r2SCAN+rVV10 run on restructured C54 TiSi2(001) with 3.8 S nm⁻² adsorbed on the initially bare surface, A = 1.57 nm² per surface cell (remark: a rebuilt layer, which a real surface needn't reach; from a provisional projection) finished: mean ICOHP before surface modification of the Ti–Si and Ti–Ti backbonds that stay unbroken (surface Ti that binds 1 of the added S atoms) = -1.87 eV, ⟨ICOHP⟩ after modification (intact back bonds to Si and Ti, surface Ti with 1 added S) = -1.70 eV